Compound & Case & Functional & Remark & Nearest surface Al distance from adsorbate H [angstrom] & Internal Al-C bond length of the adsorbate [angstrom] & Internal C-H bond length of the adsorbate [angstrom] & Internal Al-H bond length of the adsorbate [angstrom] \\
\hline
AlH(CH₃) adsorbed on Al-terminated γ-TiAl(110) precovered with 8.8 Cl per nm² & 1.37 nm² surface supercell & rev-vdW-DF2 & the surface itself rearranges; the layer rearranges into a lower form than its reference; the layer has a lower arrangement that the search missed; the search may have missed a lower arrangement of the layer; may include a further rebuilding of the surface; the layer is metastable & 1.77 & 1.93 & 1.10 & 1.64 \\